[CHGNet 0.3.0 (machine-learned potential)] Hf3VO8 [C2/m, No. 12], +3% uniaxial strain along [010], other dimensions held: E_strain = 12.19 meV per atom, σ (uniaxial, tension positive) = 10.41 GPa